Computed values

Compound & System & Functional & Remark & Ideal tensile strength (the highest normal stress) [GPa] \\
\hline
Σ3 (55-1)/(117)[1-10] asymmetric tilt grain boundary in fcc Cu & T = 0 K, tension ⊥ GB, fixed transverse cell, 53-site bicrystal, min. width 2.5 Å, GB–GB distance 13 Å, E$_{cut}$ = 450 eV & DFT-PBEsol & not checked against measurements; a rearranged structure's, as its atoms slid first; usually a few % past an instability & 16.0 \\